- missing O atom with 2 F atoms added, near the boundary of amorphous Al2O3 on amorphous InGaZn4O7, 2.2 angstroms inside the InGaZn4O7 (amorphous) from interface 1: hybrid DFT (HSE06) (remark: one site in one model; not checked against measurements) binding energy (positive if bound) relative to 2 free F atoms (charge 0 before and after) 9.02 eV, binding energy (positive if bound) relative to 2 free F atoms (Fermi level at the CBM of amorphous InGaZn4O7) 9.02 eV
- missing O atom with 2 F atoms added, near the boundary of amorphous Al2O3 on amorphous InGaZnO4, 0.7 angstroms inside the InGaZnO4 (amorphous) from interface 2: HISS (remark: one site in one model; a lower structure may be missing; not checked against measurements) binding energy (positive if bound) relative to 2 free F atoms (charge +2 before and after) 7.50 eV, binding energy (positive if bound) relative to 2 free F atoms (Fermi level at the VBM of amorphous InGaZnO4) 7.50 eV, binding energy (positive if bound) relative to 2 free F atoms (Fermi level at mid-gap of amorphous InGaZnO4) 7.50 eV, binding energy (positive if bound) relative to 2 free F atoms (Fermi level at the CBM of amorphous InGaZnO4) 10.80 eV
- missing O atom with 2 F atoms added, near the boundary of amorphous SiO2 on amorphous InGaZnO4, 2.2 angstroms inside the InGaZnO4 (amorphous) from interface 2: hybrid DFT (HSE06) (remark: one site in one model; not checked against measurements) binding energy (positive if bound) relative to 2 free F atoms (charge 0 before and after) 9.00 eV
- missing O atom with 2 F atoms added, near the boundary of amorphous HfO2 on amorphous InGaZn4O7, 0.9 angstroms inside the InGaZn4O7 (amorphous) from interface 2: DFT (r2SCAN) (remark: one site in one model; a nearby site is lower; a lower state of another sort isn't counted; a lower structure may be missing; not checked against measurements) binding energy (positive if bound) relative to 2 free F atoms (Fermi level at the VBM of amorphous InGaZn4O7) 8.36 eV
- an O vacancy with added 2 F near the interface of amorphous HfO2 on amorphous InGa3Zn2O8, 1.0 Å into the amorphous HfO2 from interface 1: DFT (r2SCAN) (remark: one site in one model; includes a wider rearrangement of the stack; a lower structure may be missing; not checked against measurements) binding energy (positive if bound) relative to 2 free F atoms (charge +2 before and after) 6.58 eV, binding energy (positive if bound) relative to 2 free F atoms (Fermi level at the VBM of amorphous InGa3Zn2O8) 6.58 eV, binding energy (positive if bound) relative to 2 free F atoms (Fermi level at mid-gap of amorphous InGa3Zn2O8) 8.04 eV, binding energy (positive if bound) relative to 2 free F atoms (Fermi level at the CBM of amorphous InGa3Zn2O8) 9.75 eV
- O vacancy with added 2 F near the interface of HfO2/SiO2 on Si0.75Ge0.25(001) strained to Si, 0.1 Å from SiO2/Si0.75Ge0.25 interface 1 on the upper (001) face of Si0.75Ge0.25, within the amorphous SiO2: HISS (remark: one site in one model; not checked against measurements) binding energy (positive if bound) relative to 2 free F atoms (charge 0 before and after) 9.62 eV, binding energy (positive if bound) relative to 2 free F atoms (Fermi level at the VBM of Si0.75Ge0.25) 9.62 eV, binding energy (positive if bound) relative to 2 free F atoms (Fermi level at mid-gap of Si0.75Ge0.25) 9.62 eV, binding energy (positive if bound) relative to 2 free F atoms (Fermi level at the CBM of Si0.75Ge0.25) 9.62 eV